{"formula": "GaAs", "case": "Cu(Ga)-Liᵢ, most stable geometry for each charge state", "xc": "DD-r2SCAN", "Ω_rel for q = -1 with EF at the valence-band maximum [Å^3]": 1.3, "relaxation volume in charge state -1 with the Fermi level at the conduction band minimum [Å^3]": -16.9, "change in formation energy per unit tensile biaxial strain in the (001) plane for charge state -1 with the Fermi level at the valence band maximum [meV/%]": -7, "strain derivative of the defect formation energy for uniaxial stress along [110] (tensile strain positive), charge state -1, EF at the VBM, minimum over defect orientations [meV/%]": -4, "max. dE_f/dε over orientations (uniaxial stress ∥ [110], tensile ε > 0, q = -1, EF = E_VBM) [meV/%]": -3}